First-principles data

Within r2SCAN+U, Mn1 O4 W1 [P21/c] is found to have a first-neighbor distance r(W–O) of 1.86 Å and a first-neighbor distance r(Mn–O) of 2.10 Å.